Computed values

Formula, Case, Functional, Remark, Result
HCOOH* decomposition into HCO* and OH* on the Ru(0001) surface carrying 0.6 cymene per nm², "1.59 nm² cell, cymene: p-cymene", rev-vdW-DF2, this method missed its lab check on clean surfaces' barriers; any barrier to entering the layer is left out, ETS − E(gas-phase reactant) -0.51 eV
the reaction Ir(CH2CHCH2)(CO)3* → Ir(CH2CHCH)(CO)3* + H* on Ir(211) precovered with 7.7 CO per nm², 1.82 nm² cell, RPBE//rev-vdW-DF2, "only an estimate, as no saddle converged", ETS − E(gas-phase reactant) 1.96 eV
reaction Rh(MeCp)(chd)* → Rh(cyclo[CH2CHCHCHCHCH])(MeCp)* + H* on Rh(211) precovered with 1.7 (MeCp) per nm², "1.78 nm² cell, chd: 1,3-cyclohexadiene", rev-vdW-DF2, "this method missed its lab check on clean surfaces' barriers; the layer has a lower arrangement that the search missed; the barrier may be too high, as the path starts above the reactants' lowest state; the saddle has no imaginary mode on a rigid slab; DFT didn't follow the whole path", ETS − E(gas-phase reactant) -1.56 eV
the reaction NH3* → NH2* + H* on Mo(321) precovered with 9.0 CO per nm², 1.11 nm² cell, optB88-vdW//rev-vdW-DF2, the same calculation in rev-vdW-DF2 missed its lab check on clean surfaces' barriers; the layer has a lower arrangement that the search missed; the search may have missed a lower arrangement of the layer; any barrier to entering the layer is left out, ETS − E(gas-phase reactant) -0.11 eV
the reaction AlCl3* → AlCl2* + Cl* on Al/Ni-terminated NiAl(110) precovered with 3.0 Me-amd per nm², "1.64 nm² cell, Me-amd: N,N'-dimethylacetamidinate", RPBE//rev-vdW-DF2, any barrier to entering the layer is left out, ETS − E(gas-phase reactant) 2.23 eV
the reaction TiF4* → TiF3* + F* on Al-terminated Al3Ti(110) precovered with 17.9 Ti per nm², 1.4 nm² cell, optB88-vdW//rev-vdW-DF2, the same calculation in rev-vdW-DF2 missed its lab check on clean surfaces' barriers; the surface itself rearranges; the program warned about an electronic state, "ETS − E(gas-phase reactant) -5.27 eV; change in apparent activation energy relative to the clean surface, both measured from the gas phase -3.82 eV"
reaction Cu(P(CH3)3)(Cp)* → Cu(P(CH3)3)* + (Cp)* on Al-terminated θ-CuAl2(001) precovered with 3.3 (Cp) per nm², in-plane cell area 1.83 nm², RPBE//rev-vdW-DF2, "the barrier may be far too high, as the path may not begin at the reactant's lowest pose; the surface itself rearranges; the layer rearranges into a higher form than its reference, and a lower one may exist; the search may have missed a lower arrangement of the layer; any barrier to entering the layer is left out", ETS − E(gas-phase reactant) 2.34 eV
the reaction Si2H6* → SiH3SiH2* + H* on Ni/Si-terminated NiSi(111) precovered with 1.9 dmap per nm², "1.54 nm² cell, dmap: 1-dimethylamino-2-propoxide", r2SCAN+rVV10//rev-vdW-DF2, the same calculation in rev-vdW-DF2 missed its lab check on clean surfaces' barriers; the layer has a lower arrangement that the search missed; the surface itself rearranges, ETS − E(gas-phase reactant) -0.53 eV